Task: estimate the HSEsol+SOC result for Ca3AuAl3Si2 in No. 189 (at the lattice parameters of Ca3NiAl3Si2).
Answer: density of states N(E) averaged over approximately EF ± 0.2 eV 0.127 states/eV per atom

Q: What does PET-MAD-S 1.6 (machine-learned potential) give for Hf2ZrAg in No. 123 (remark: without LO-TO splitting)?
A: The highest phonon wavenumber at q = 0 (without LO–TO splitting) is 164 cm-1.